{"formula": "Ga2 In1 Lu1 O6", "sg": "Cm, #8", "xc": "PBEsol", "remark": "doubtful", "formation energy per atom [eV/atom]": -2.24}